## CoAlGe(100) surface in P4/nmm, d_slab = 5.8 Å
optB86b-vdW results
remark: doubtful: it includes the strain energy of another functional's geometry
γ_surf: 1.6 J/m²

## FeIr2Pd(11-20) surface in R3m, d_slab = 4.0 Å
DFT-HSE06 results
remark: doubtful: it includes the strain energy of another functional's geometry
γ_surf: 2.1 J/m²

## Pd5Se4 in P21/c, (010) surface, 4.6 Å film
DFT-HSE06 results
remark: doubtful: it includes the strain energy of another functional's geometry
γ_surf: 0.7 J/m²

## HfZrBi in I4mm, (110) surface, 5.3 Å film
TM results
remark: doubtful: it includes the strain energy of another functional's geometry
γ_surf: 1.2 J/m²

## ordered In0.5Ga0.5P0.5As0.5(010) surface in Pmm2, d_slab = 18.3 Å
DFT-r2SCAN results
γ_surf: 0.7 J/m²

## AuAl(101) surface in P4/nmm, d_slab = 8.8 Å
DFT-HSE06 results
remark: doubtful: it includes the strain energy of another functional's geometry
γ_surf: 1.1 J/m²

## Nb4AlC2P(11-20) surface in P-6m2, d_slab = 7.9 Å
DFT (LDA) results
remark: doubtful: it includes the strain energy of another functional's geometry
γ_surf: 3.0 J/m²

## Mn2ZnC(11-20) surface in R-3m, d_slab = 5.6 Å
DFT-HSE06 results
remark: doubtful: it includes the strain energy of another functional's geometry
γ_surf: 1.9 J/m²